{"compound": "Se3TeW2", "space_group": "C2/m", "method": "PBE+D3(BJ)", "hole effective mass (harmonic mean over directions) [m_e]": 0.963}
{"compound": "GeSe4Sn", "system": "2D sheet", "method": "SCAN", "hole effective mass (harmonic mean over directions) [m_e]": 0.329}
{"compound": "BrClH6Li8O6", "space_group": "Pm", "method": "r²SCAN+D3(BJ)", "hole effective mass (harmonic mean over directions) [m_e]": 3.496}
{"compound": "Al6As5P", "space_group": "Pm", "method": "mBJ", "hole effective mass (harmonic mean over directions) [m_e]": 0.328}
{"compound": "AsBrZr", "space_group": "P3m1", "system": "2D sheet, 2-layer-thick film", "method": "optB88-vdW", "remark": "doubtful", "hole effective mass (harmonic mean over directions) [m_e]": 0.968}
{"compound": "boron nitride", "space_group": "P-6m2", "method": "GLLB-SC", "remark": "doubtful", "hole effective mass (harmonic mean over directions) [m_e]": 1.682}
{"compound": "SiS2", "space_group": "P21/c", "system": "sheet, 1 layer", "method": "LDA", "hole effective mass (harmonic mean over directions) [m_e]": 1.362}
{"compound": "Ba2O8TeW", "space_group": "I-4", "method": "PBE", "remark": "doubtful", "hole effective mass (harmonic mean over directions) [m_e]": 4.196}